First-principles data

rhombohedral InAsO2 (space group R-3m)
functional: DFT (LDA)
electronic DOS in a window of about ±0.2 eV centered on the Fermi energy: 0.149 states/eV per atom

Nb5In (space group P4/mmm), +3.6% biaxial strain in the (001) plane
functional: DFT-HSE06
calculated VBM–CBM gap: 0.0 eV